Calculated properties

Within LAK on r2SCAN geometries, an O atom (bonded to 2 Ga and 1 Zn; 2.21 Å from the defect) at interstitial H (charge +1; as a hydroxyl; nearest metals Zn at 2.5 Å, Zn at 2.5 Å, In at 2.7 Å, Ga at 3.0 Å and Ga at 3.0 Å) in a-InGaZnO₄ model prepared by cooling at 270 K/ps (remark: such values missed their lab check; a learned potential made the glass) is found to have a ¹⁷O quadrupole coupling constant (C_Q) of -3.65 MHz.